Calculated properties

Formula; Symmetry; Functional; Debye temperature ΘD from the average sound velocity [K]
TaRh2Al; P4/mmm; BEEF-vdW; 408.6
BAl2N2As; P3m1, no. 156; DFT (r2SCAN); 800.7
CsBiH; C2/m, no. 12; DFT (r2SCAN); 94.76
Nb5Cd; Cmmm, no. 65; DFT (PBEsol); 327.5